First-principles data

Calculations on H_i in tetragonal InPS4 [I-4, no. 82] with HSE06 yield a transition level above valence band (+1/-1) of 2.11 eV and a transition level below conduction band (+1/-1) of 1.39 eV. With r2SCAN with HSE06 band edges, we obtain for N_O in orthorhombic strontium yttrium oxide [Pnma, no. 62] (Wyckoff 4c, x = 0.29, y = 0.25, z = 0.82, in the chemical potential limit that most favors the defect) (remark: further charges may be stable) a formation energy with Fermi level in mid gap of 1.42 eV. Calculations on monoclinic ordered Mg0.5Cd0.5O [Cm, no. 8] with r2SCAN with HSE06 band edges yield a n type limit below conduction band of -1.87 eV. With r2SCAN, we obtain for the (010) surface of Ca2Pt2ZnAl [Ibam] (ending in Ca over Pt) a tensile surface stress averaged over directions of 1.2 N/m. Calculations on Te_i in tellurium-I (in the growth environment that most promotes this defect) with r2SCAN+rVV10 with HSE06 band edges yield a formation energy with Fermi level at valence band top (charge +2) of 1.78 eV, a formation energy with Fermi level at valence band top (charge +1) of 2.16 eV, a formation energy with Fermi level at valence band top (charge 0) of 2.03 eV and a formation energy with Fermi level at valence band top (charge -2) of 3.65 eV. With DD-RSH-CAM, we obtain for Sm_Cs in monoclinic CsSm(CO3)2 [C2/c, no. 15] (remark: further charges may be stable; 4f levels left out) a transition level above valence band (+2/0) of 5.82 eV and a transition level below conduction band (+2/0) of 2.97 eV. Calculations on the (010) surface of HgZn3Te4 [Pmn21] (ending in HgZnTe over Te) with r2SCAN+rVV10 yield a theoretical gap at face of 1.18 eV. Calculations on F_O in hexagonal indium formate [P63, no. 173] (6c site (0.02, 0.58, 0.76), in equilibrium with the host's decomposition products) with r2SCAN+rVV10 with HSE06 band edges yield a formation energy with Fermi level at valence band top (charge +1) of -1.08 eV, a formation energy with Fermi level at valence band top (charge 0) of 2.74 eV and a formation energy with Fermi level at valence band top (charge -1) of 6.65 eV.